Computed values

CdSnI3Br in Cm | LDA | calculated band-gap energy 1.54 eV
TaNbTe8 in P422, (100) surface, 19.4 Å film | PBEsol | work function φ 4.67 eV
MoReS2Se2 in Cm | PBE+D3(BJ) | density of states within about 0.2 eV of the Fermi energy 0.426 states/eV per atom
Au3In, (100)-oriented slab, thickness t ≈ 7 Å | PBEsol | work function φ 4.88 eV
(100)-oriented delta-NbNi3 surface, 6.3 Å thick | PBEsol | work function φ 4.81 eV
ZrSSe in P-3m1, sheet, 1 layer | LDA | calculated smallest direct gap 1.130 eV
Al2Cu in P-3m1, neutral C_i center, supercell of 27 atoms | r²SCAN | density of states within about 0.4 eV of the Fermi energy 0.271 states/eV per atom
LiNbO3-type MgSiO3 | r²SCAN | m_h* (harmonic average over directions) 1.786 mₑ
ScRu2 in P6_3/mmc | SCAN | density of states within about 0.4 eV of the Fermi energy 0.950 states/eV per atom
HfGeN2O in Cc | PBE | minimum atomic pair distance r_min 1.780 Å
(11-20)-oriented wurtzite SnC surface, d_slab = 5.3 Å, hydrogen termination | LDA | surface formation energy with respect to the bulk and H2 molecules -0.310 J/m²
MgCd2TeS2 in Cc | PET-MAD-S 1.6 (machine-learned potential) | mean atomic volume 27.4 Å³/atom
ScInAl2N4 in Pm, neutral Li_i center, 32-atom supercell, elemental reference states | PET-OMat-S (machine-learned potential) | formation energy E_f 0.59 eV
HfZrC in Pmn2_1, Ti_Hf center, 1 out of 8 | r²SCAN | substitution energy E_sub 0.19 eV
CdHgCl4 in C2/m, sheet, 1 layer | PBE+D3 (remark: doubtful: it includes the strain energy of another functional's geometry) | ΔE_f -0.89 eV atom⁻¹
MnNi3Al4 in P4/mmm, Ge_Al center (8-fold site), 25% Ge-doped | PBEsol | density of states within about 0.4 eV of the Fermi energy 0.497 states/eV per atom | spin polarisation near the Fermi level -17.67 % | net spin magnetisation per cell 1.986 μ_B | maximum site-projected spin moment 2.010 μ_B
(11-20)-oriented SnGeSb2 surface in R3m, 7.3 Å thick | PBEsol | nearest-neighbor distance averaged over all atoms 2.711 Å | extent of the slab's atomic coordinates along the surface normal 5.034 Å | minimum atomic pair distance r_min 2.608 Å
Li2LaAl in Fm-3m, neutral V_Li center, supercell of 32 atoms | optB88-vdW | density of states within about 0.4 eV of the Fermi energy 0.518 states/eV per atom
InAlAsBi in R3m, Se_As center, 1 out of 7 | PBE | substitution energy E_sub -0.13 eV
(010)-oriented Fe2PtNi surface in C2/m, 6.7 Å thick | PBE | work function φ 4.44 eV
Hf2PtNiGe2 in P-4m2 | r²SCAN | unit cell dimension a 4.206 Å | cell parameter along the c axis 6.032 Å
(110)-oriented Na3Li3Cl4I2 surface in P2/m, 6.9 Å thick | HSE06@PBE | calculated band-gap energy 5.02 eV
β-ZrSi in Cmcm, (010) surface, 9.9 Å film | LDA | calculated band-gap energy 0.00 eV [lab value: bulk ZrSi (B27, Pnma): band gap = 0 eV (metallic, no gap)]
(0001)-oriented EuCd2As2 surface in P-3m1, 21.8 Å thick | PBEsol | calculated band-gap energy 0.00 eV